Formula & Symmetry & System & Functional & Remark & Result \\
\hline
cubic zinc telluride & - & pair made of a N-for-Te substitution and H in an interstitial position ($\mathrm{N_{Te}}$–$\mathrm{H_{i}}$) & HSE06 & the host may rearrange around N_Te–H_i(-2) & complex binding energy (positive = bound) for ($\mathrm{N_{Te}}$-$\mathrm{H_{i}}$)$^{-2}$ formed from $\mathrm{N_{Te}}^{-1}$ + $\mathrm{H_{i}}^{-1}$ 0.54 eV \\
cubic CaF$_2$ (calcium fluoride) & Fm$\bar{3}$m & pair made of a La-for-Ca substitution and a Ca vacancy ($\mathrm{La_{Ca}}$–$\mathrm{V_{Ca}}$) & HSE06 & the host may rearrange around La_Ca(-2); some electrons of La_Ca(-2) may be the host's own; a lower state of La_Ca(-2) may be missing & complex binding energy (positive = bound) for Fermi level at the conduction band minimum -0.45 eV \\
cubic yttrium oxide & Ia$\bar{3}$ & pair made of a Ge-for-Y substitution and a Hf-for-Y substitution ($\mathrm{Ge_{Y}}$–$\mathrm{Hf_{Y}}$) & HSE06 & - & complex binding energy (positive = bound) for Fermi level at the host's own trapped hole's level -0.08 eV; complex binding energy (positive = bound) for Fermi level in the middle of the gap -0.08 eV; complex binding energy (positive = bound) for neutral defects 2.71 eV \\
alpha-alumina & R$\bar{3}$c & pair made of a F-for-O substitution and H in an interstitial position ($\mathrm{F_{O}}$–$\mathrm{H_{i}}$) & HSE06 & a lower state of F_O–H_i(+3) may be missing & complex binding energy (positive = bound) for ($\mathrm{F_{O}}$-$\mathrm{H_{i}}$)$^{+3}$ formed from $\mathrm{F_{O}}^{+1}$ + $\mathrm{H_{i}}^{+1}$ + h⁺ -0.01 eV \\